Crystal	Space group	Method	Result
C9H7I2Mo	P-1, triclinic	r2SCAN + SOC	valence-band spin splitting 0.00 meV; VB spin-splitting coefficient α 0.00 eV Å; energy separation of the spin-split conduction bands 0.00 meV; CB spin-splitting coefficient α 0.00 eV Å
Na2Mg2WO6	C2/m	r2SCAN + SOC	valence-band spin splitting 0.00 meV; VB spin-splitting coefficient α 0.00 eV Å; energy separation of the spin-split conduction bands 0.00 meV; CB spin-splitting coefficient α 0.00 eV Å
RbNa2CuO2	I4mm, tetragonal	r2SCAN + SOC	valence-band spin splitting 0.00 meV; energy separation of the spin-split conduction bands 0.00 meV
AgGaGeSe4	I-4, tetragonal	r2SCAN + SOC	valence-band spin splitting 0.00 meV; VB spin-splitting coefficient α 0.07 eV Å; energy separation of the spin-split conduction bands 0.00 meV